DFT results

r²SCAN predicts that Mo on an Al site at the Σ5 (310)[001] symmetric tilt grain boundary of θ-phase CuAl2 (most stable site, solute coverage of 1 atom per 0.91 nm²) has a solute-to-nearest-Al distance for the Mo solute of 2.60 Å, a solute-to-nearest-Cu distance for the Mo solute of 2.73 Å, an atomic magnetic moment of the Mo solute, Hirshfeld partitioning of 0.00 μ_B and a Voronoi atomic volume of segregated Mo of 15.3 Å^3.